We ran rev-vdW-DF2 on dissociation of adsorbed AlF2I into adsorbed AlFI and an adsorbed F atom on Al-terminated γ-TiAl(110) (remark: this method missed its lab check) and found that its activation barrier from the adsorbed reactant is 0.64 eV and its energy of the transition state relative to the gas-phase reactant is -1.64 eV.

We ran r2SCAN+rVV10 on a top Ti atom (originally bonded to 5 O) carrying 2 Me2amd (the surface has 2 H on its O atoms; Me2amd = N,N'-dimethylacetamidinate) on bare anatase TiO2(101) (1.55 nm² cell) (remark: a state may be metastable) and found that its Bader charge of the Ti atom is 2.23 e, its total Bader charge of the ligands is -0.87 e, its outward displacement of the Ti atom is 1.61 Å, its length of the Ti atom's shortest bond to the surface is 1.87 Å and its number of the Ti atom's remaining bonds to the surface is 3.